DFT results

Compound	System	Method	Remark	Energy of the desorbed gaseous product relative to its adsorbed state [eV]
a-SiO2, surface OH number density = 4.1 per nm²	etch step (*O)2SiF(OH) + HF(g) + NH3(g) → (*O)SiF2(OH) + *OH + NH3(g) (HF breaking the Si-O back bond, with NH3 as the proton's relay), site with one Si atom initially bonded to one F (1.59 Å) and three O (1.59, 1.61, 1.63 Å), 1.45 nm² surface cell	HSE06-D3(BJ)//r²SCAN+rVV10	not checked against measurements; a better way to the gas may need less; one patch of a glass that a learned potential made; one site of one small amorphous model; the reference surface relaxed to a lower form; the surface is metastable, as it has a lower form	0.77
Si(100)-(2×1):H with one H on each dimer atom	etch step (*Si)2(*SiH)SiF + HF(g) + HF(g) → (*Si)2SiF2 + *SiH2 + HF(g) (HF breaking the Si-Si dimer bond, with a second HF as the proton's relay), 1.18 nm^2 surface supercell	RPBE//r²SCAN+rVV10	not checked against measurements; a better way to the gas may need less; other bonds change too; the product probably lies well above its usual form	0.09